* clean monoclinic HfO$_{2}$($\bar{1}$11), reaction MoCl5 → MoCl4* + Cl* (dissociative adsorption), 1.31 nm² cell: ωB97M-V//r2SCAN+rVV10 (remark: not checked against measurements; the product has a lower form) reaction energy with the separated reactants as the zero of energy, to the product -4.11 eV
* dissociation of adsorbed SiI$_{2}$N(CH$_{3}$)$_{2}$ into adsorbed SiIN(CH$_{3}$)$_{2}$ and I on Si/Ti-terminated C54 TiSi$_{2}$(131) (a < b < c setting): harmonic transition-state theory on r2SCAN+rVV10//rev-vdW-DF2 (remark: the same calculation in rev-vdW-DF2 missed its lab check on barriers; an adsorbate has partly split; no saddle was found on the path) 200 °C forward rate constant, log10(k/s⁻¹) 12.9, 300 °C forward rate constant, log10(k/s⁻¹) 13.0, 400 °C forward rate constant, log10(k/s⁻¹) 13.1
* diamond-cubic Ge (Fd$\bar{3}$m), ($\mathrm{P_{Ge}}$ + $\mathrm{Sn_{Ge}}$) complex, at the measured lattice, charge +1: r²SCAN (remark: such values missed their lab check; one k-point can split like atoms by about 0.3 eV) ΔE$_{B}$(Ge 2p) relative to the perfect crystal (initial state, mean of 3 atoms 3.0 Å from the defect centre) 0.62 eV, ΔE$_{B}$(Ge 2p) relative to the perfect crystal (initial state, mean of 2 atoms 3.2 Å from the defect centre) 0.12 eV, initial-state Ge 2p core-level shift ΔE$_{B}$ with respect to the perfect crystal for the atom at 3.3 Å from the defect centre 0.12 eV, ΔE$_{B}$(Ge 2p) relative to the perfect crystal (initial state, mean of 2 atoms 4.1 Å from the defect centre) 0.27 eV, ΔE$_{B}$(Ge 2p) relative to the perfect crystal (initial state, mean of 3 atoms 4.2 Å from the defect centre) 0.27 eV, ΔE$_{B}$(Ge 2p) relative to the perfect crystal (initial state, mean of 3 atoms 5.0 Å from the defect centre) 0.22 eV
* an O vacancy near the interface of orthorhombic Hf0.5Zr0.5O2(100) on amorphous Al2O3, 5.9 Å into the orthorhombic Hf0.5Zr0.5O2 from interface 1, at a site bonded to 1 Hf + 2 Zr: HSE (remark: one site in one model; a metastable level; this method missed its lab check) Franck–Condon level for the +1 → 0 charge change, measured up from the VBM of orthorhombic Hf$_{0.5}$Zr$_{0.5}$O$_{2}$ 5.06 eV, relaxation energy after the vertical transition from charge +1 to 0 0.93 eV, Franck–Condon level for the 0 → +1 charge change, measured up from the VBM of orthorhombic Hf$_{0.5}$Zr$_{0.5}$O$_{2}$ 3.13 eV, relaxation energy after the vertical transition from charge 0 to +1 1.00 eV, offset ΔQ of the potential energy minima in the configuration coordinate diagram, +1/0 3.0 amu^½ Å
* InAlP2 (P-4m2) with Zn on 6.25% of the Al sites (6.8×10²⁰ cm⁻³), ordered alloy, periodic array of neutral dopants, at the undoped r2SCAN lattice, no spin-orbit coupling: LAK on r2SCAN geometries (remark: the same calculation in HSE06 missed its lab check) theoretical hole-induced band gap change in the pristine host (jellium model, equal carrier density) 0.024 eV, Drude effective mass of the pure host with as many valence-band holes on a homogeneous negative background 0.705 m_e, unscreened plasma energy of the pristine host with as many holes and a uniform compensating background charge 1.15 eV
* aqueous cleavage of the Si-O bond of SiF-O at a corner of the prism Si6O9, on the edge between its two triangles, whose other corners bear H (a cluster model of SiO2) by HF2⁻, 3 further explicit waters, etchant at 1 mol/L, associative path: LC-ωPBE-D3(BJ)/SMD//B3LYP-D4 (remark: this method missed its lab check) relative Gibbs energy of TS4 (Si-O bond breaking, 25 °C, separated reactants set to zero) 15.1 kJ/mol, ΔG of the product complex vs. separated reactants (25 °C) -12.7 kJ/mol
* zircon-type HfSiO$_{4}$, ($\mathrm{B_{Si}}$ + $\mathrm{Va_{O}}$) complex, charge +2, spin 1/2, about Cs symmetry, nucleus: Hf with 8 O at 2.10 to 2.31 Å, 4.07 Å from the atom with the most spin: r2SCAN on HSE06 geometries (remark: the isotropic part lacks core polarization) isotropic hyperfine coupling constant of ¹⁷⁷Hf -7.87 MHz, axial part (A∥ − A$_{iso}$)/2 of the ¹⁷⁷Hf hyperfine tensor 1.15 MHz
* zinc-blende GaAs, ($\mathrm{S_{As}}$ + $\mathrm{H_{i}}$) complex, charge +1, spin 1/2, about C3v symmetry, nucleus: Ga with 4 As at 2.44 to 2.45 Å, 5.86 Å from the atom with the most spin, mean of 3 alike: DD-PBE0 on HSE06 geometries (remark: this charge is never the stable one; the isotropic part lacks core polarization) A$_{iso}$(⁶⁹Ga) 22.1 MHz, ⁶⁹Ga anisotropic hyperfine parameter b (A∥ = a + 2b) 1.35 MHz
* PH$_{3}$ oxidative addition at Rh(Me-amd)(CO) forming RhH(Me-amd)(PH$_{2}$)(CO) in the gas phase, Me-amd: N,N'-dimethylacetamidinate: collision theory for hard spheres 5 Å across (remark: not checked against measurements; no saddle was found, and the real rate may be far lower; may be far slower at low pressure) upper bound on log10 k$_{HPL}$ at 100 °C (k in cm³/molecule/s) -9.4, upper bound on log10 k$_{HPL}$ at 200 °C (k in cm³/molecule/s) -9.3, upper bound on log10 k$_{HPL}$ at 300 °C (k in cm³/molecule/s) -9.3, upper bound on log10 k$_{HPL}$ at 400 °C (k in cm³/molecule/s) -9.3
* defect complex of an oxygen vacancy and an added fluorine atom near the a-ZrO$_{2}$/a-Al$_{2}$O$_{3}$ heterointerface, 0.1 Å into the amorphous Al2O3 from interface 1: HISS (remark: one site in one model; not checked against measurements) energy gain on capture of a free F atom (positive if bound) without change of the charge state +1 7.31 eV, energy gain on capture of a free F atom (positive if bound) without change of the charge state 0 6.21 eV, energy gain on capture of a free F atom (positive if bound) without change of the charge state -1 5.60 eV, binding energy of F relative to a free F atom (positive if bound), Fermi level at the CBM of amorphous ZrO$_{2}$ 5.64 eV
* monoclinic ZrO2 (P21/c), C on O's site next to Mg on Zr's site, charge -1, spin 1/2, on the O site with 3 Zr at a mean 2.09 Å, about C1 symmetry, nucleus: Zr with 6 O at 2.05 to 2.29 Å and 1 C at 2.61 Å, 2.61 Å from the atom with the most spin: PBEsol on HSE06 geometries (remark: this charge is never the stable one; the isotropic part lacks core polarization) ⁹¹Zr dipolar hyperfine term T (A∥ = a$_{iso}$ + 2T) -9.04 MHz
* vacancy-compensated Mg-doped HfO$_{2}$ in the antipolar Pbca structure, 6.25% Mg on cation sites, 3.12% V_O on O sites, clamped to the polar phase's (111) plane at +2% biaxial strain, in its own lowest orientation, one quasi-random Hf30Mg2O62 cell: GGA-PBEsol (remark: not checked against measurements) shortest axis of the pseudocubic unit cell 5.066 Å, intermediate-length cell edge in the pseudocubic setting 5.082 Å, largest pseudocubic lattice parameter 5.247 Å
* (111)-oriented Si surface capped with H atoms, reaction SnH4(g) + H* → SnH3* + H2(g) (exchange with a surface group; the molecule's Sn atom gives one of its own H atoms to the leaving group, and takes the surface's) at a surface Si atom, 1.15 nm² cell: HSE06-D3(BJ)//r2SCAN+rVV10 (remark: not checked against measurements) energy of adsorption of the unreacted species (exothermic taken as negative) -0.25 eV, energy of reaction ΔE$_{r}$ (reactants and products both separated) -0.64 eV, ΔE (separated reactants → adsorbed products, before desorption) -0.64 eV, ΔE$_{des}$ (gaseous product) 0.00 eV
* α-quartz SiO$_{2}$ (P3$_{2}$21), ($\mathrm{Ga_{Si}}$ + $\mathrm{Li_{i}}$) complex, charge -1, spin 1/2, about C1 symmetry, nucleus: Si with 4 O at 1.58 to 1.64 Å, 3.39 Å from the atom with the most spin: PBEsol on HSE06 geometries (remark: this charge is never the stable one; the isotropic part lacks core polarization) isotropic part of the ²⁹Si hyperfine tensor -20.3 MHz, ²⁹Si dipolar hyperfine coupling T (A∥ = a$_{iso}$ + 2T) -0.52 MHz
* Si$_{3}$N$_{4}$ (amorphous, surface NH$_{2}$: 4.3 nm⁻², surface NH: 4.3 nm⁻²), etch step (*N)Si(OH)3 + H2O(g) → *NH + Si(OH)4(g) (H2O breaking the last Si-N back bond; once the site has reacted with 2 H2O), at the Si that starts bonded to O at 1.63, O at 1.64, O at 1.64 and N at 1.71 Å, whose 1.71 Å bond breaks, 1.16 nm² cell: HSE06-D3(BJ)//r2SCAN+rVV10 (remark: one patch of a glass that a learned potential made; one site of one small amorphous model; the surface is metastable, as it has a lower form) theoretical HOMO–LUMO gap of the thin slab before the step, including surface states 4.67 eV, HOMO level of the slab before the etch step (E$_{vac}$ = 0) -5.70 eV, E$_{LUMO}$ − E$_{vac}$ of the slab before reaction -1.03 eV
* gallium zinc oxide (amorphous, 1 Ga per 5 Zn), Zn atom (with a share of the trapped electrons; neighbours O at 1.96, 1.97 and 2.04 Å; nearest metal Zn at 2.51 Å; 1.63 Å from the defect) at an O vacancy (charge 0; the missing O was bonded to 1 Ga and 3 Zn; nearest metals Zn at 1.5 Å, Zn at 1.6 Å, Zn at 1.6 Å, Ga at 2.6 Å and Zn at 3.2 Å): LAK ΔSCF on r2SCAN geometries (remark: not checked against measurements; a learned potential made the glass) Zn 2p core-level shift (CLS) from the mean Zn binding energy in the pristine film -0.33 eV